Calculated properties

| formula | symmetry | method | result |
|---|---|---|---|
| Ti4VIr3 | Pmmm | r²SCAN | mean atoms-in-molecules (AIM) charge on Ti 1.34 e; mean atoms-in-molecules (AIM) charge on V -0.03 e; mean atoms-in-molecules (AIM) charge on Ir -1.77 e |
| Sr<sub>2</sub>Au<sub>3</sub>Al<sub>4</sub>Sn | P-4m2, No. 115 | r²SCAN | mean atoms-in-molecules (AIM) charge on Sr 1.39 e; mean atoms-in-molecules (AIM) charge on Au -2.46 e; mean atoms-in-molecules (AIM) charge on Al 1.39 e; mean atoms-in-molecules (AIM) charge on Sn -0.98 e |
| In8Sn3Bi2 | C2/m | r²SCAN | mean atoms-in-molecules (AIM) charge on In 0.13 e; mean atoms-in-molecules (AIM) charge on Sn -0.11 e; mean atoms-in-molecules (AIM) charge on Bi -0.35 e |
| Gd<sub>2</sub>Ni<sub>2</sub>Al | Immm, No. 71 | r²SCAN | mean atoms-in-molecules (AIM) charge on Gd 1.28 e; mean atoms-in-molecules (AIM) charge on Ni -1.47 e; mean atoms-in-molecules (AIM) charge on Al 0.39 e |
| Ta<sub>2</sub>Mo<sub>2</sub>C<sub>3</sub> | C2/m, No. 12 | r²SCAN | mean atoms-in-molecules (AIM) charge on Ta 1.80 e; mean atoms-in-molecules (AIM) charge on Mo 0.89 e; mean atoms-in-molecules (AIM) charge on C -1.79 e |
| LaPdAgAl<sub>2</sub> | P4/nmm, No. 129 | r²SCAN | mean atoms-in-molecules (AIM) charge on La 1.57 e; mean atoms-in-molecules (AIM) charge on Pd -1.77 e; mean atoms-in-molecules (AIM) charge on Ag -2.04 e; mean atoms-in-molecules (AIM) charge on Al 1.12 e |
| Sr<sub>3</sub>Ag<sub>7</sub>Zn<sub>2</sub> | R-3m, No. 166 | r²SCAN | mean atoms-in-molecules (AIM) charge on Sr 1.33 e; mean atoms-in-molecules (AIM) charge on Ag -0.57 e; mean atoms-in-molecules (AIM) charge on Zn 0.02 e |
| RbHgFe2I8 | P1 | r2SCAN+U+rVV10 | mean atoms-in-molecules (AIM) charge on Rb 0.83 e; mean atoms-in-molecules (AIM) charge on Hg 0.47 e; mean atoms-in-molecules (AIM) charge on Fe 1.08 e; mean atoms-in-molecules (AIM) charge on I -0.43 e |
| Y10Ge3Te3 | P-62m | r²SCAN | mean atoms-in-molecules (AIM) charge on Y 1.24 e; mean atoms-in-molecules (AIM) charge on Ge -2.28 e; mean atoms-in-molecules (AIM) charge on Te -1.84 e |
| NbMnPd<sub>4</sub> | C2/m, No. 12 | r²SCAN | mean atoms-in-molecules (AIM) charge on Nb 1.25 e; mean atoms-in-molecules (AIM) charge on Mn 0.87 e; mean atoms-in-molecules (AIM) charge on Pd -0.53 e |
| LaCeGe4 | I-4m2 | r²SCAN | mean atoms-in-molecules (AIM) charge on La 1.48 e; mean atoms-in-molecules (AIM) charge on Ce 1.46 e; mean atoms-in-molecules (AIM) charge on Ge -0.73 e |
| BeSeO<sub>4</sub>·4H<sub>2</sub>O | Cmce, No. 64 | r2SCAN+rVV10 | mean atoms-in-molecules (AIM) charge on Be 1.77 e; mean atoms-in-molecules (AIM) charge on H 0.66 e; mean atoms-in-molecules (AIM) charge on Se 2.99 e; mean atoms-in-molecules (AIM) charge on O -1.26 e |
| Bi<sub>3</sub>O<sub>4</sub>F | C2/c, No. 15 | r²SCAN | mean atoms-in-molecules (AIM) charge on Bi 1.93 e; mean atoms-in-molecules (AIM) charge on O -1.24 e; mean atoms-in-molecules (AIM) charge on F -0.85 e |
| Ti<sub>4</sub>SnSe<sub>8</sub> | R-3m, No. 166 | r²SCAN | mean atoms-in-molecules (AIM) charge on Ti 1.67 e; mean atoms-in-molecules (AIM) charge on Sn 1.15 e; mean atoms-in-molecules (AIM) charge on Se -0.98 e |
| Ti2CrGe2 | P4/mbm | r²SCAN | mean atoms-in-molecules (AIM) charge on Ti 1.24 e; mean atoms-in-molecules (AIM) charge on Cr 0.33 e; mean atoms-in-molecules (AIM) charge on Ge -1.41 e |
| La<sub>2</sub>Cu<sub>3</sub>Zn<sub>5</sub> | Ibam, No. 72 | r²SCAN | mean atoms-in-molecules (AIM) charge on La 1.43 e; mean atoms-in-molecules (AIM) charge on Cu -0.51 e; mean atoms-in-molecules (AIM) charge on Zn -0.27 e |
| La<sub>5</sub>Rh<sub>2</sub>Ge<sub>5</sub> | C2/m, No. 12 | r²SCAN | mean atoms-in-molecules (AIM) charge on La 1.45 e; mean atoms-in-molecules (AIM) charge on Rh -1.05 e; mean atoms-in-molecules (AIM) charge on Ge -1.03 e |
| Nb<sub>2</sub>V<sub>4</sub>W<sub>5</sub> | P-1, No. 2 | r²SCAN | mean atoms-in-molecules (AIM) charge on Nb 0.30 e; mean atoms-in-molecules (AIM) charge on V 0.55 e; mean atoms-in-molecules (AIM) charge on W -0.56 e |
| Ti<sub>2</sub>Co<sub>2</sub>In | Immm, No. 71 | r²SCAN | mean atoms-in-molecules (AIM) charge on Ti 1.26 e; mean atoms-in-molecules (AIM) charge on Co -1.09 e; mean atoms-in-molecules (AIM) charge on In -0.35 e |
| Sc<sub>4</sub>Al<sub>3</sub>Si | Pmm2, No. 25 | r²SCAN | mean atoms-in-molecules (AIM) charge on Sc 1.44 e; mean atoms-in-molecules (AIM) charge on Al -1.08 e; mean atoms-in-molecules (AIM) charge on Si -2.50 e |
| CaAs<sub>2</sub> | Pnma, No. 62 | r²SCAN | mean atoms-in-molecules (AIM) charge on Ca 1.41 e; mean atoms-in-molecules (AIM) charge on As -0.71 e |
| Cu<sub>3</sub>O<sub>3</sub>F | P-1, No. 2 | r²SCAN | mean atoms-in-molecules (AIM) charge on Cu 1.21 e; mean atoms-in-molecules (AIM) charge on O -0.97 e; mean atoms-in-molecules (AIM) charge on F -0.71 e |
| BaAu<sub>2</sub>Si<sub>2</sub> | Fddd, No. 70 | r²SCAN | mean atoms-in-molecules (AIM) charge on Ba 1.36 e; mean atoms-in-molecules (AIM) charge on Au -1.05 e; mean atoms-in-molecules (AIM) charge on Si 0.36 e |
| Th<sub>2</sub>N<sub>2</sub>Po | I4/mmm, No. 139 | r²SCAN | mean atoms-in-molecules (AIM) charge on Th 2.34 e; mean atoms-in-molecules (AIM) charge on N -1.74 e; mean atoms-in-molecules (AIM) charge on Po -1.21 e |